Simulation summary

r2SCAN gives HfZrW4Mo2C6 in Pm a mean distance from the W site to its 3 nearest neighbours of 2.131 Å.